Computed values

1. (2 1 0)-oriented B2 IrSc surface (space group No. 221): DFT-r2SCAN work function Φ 3.6 eV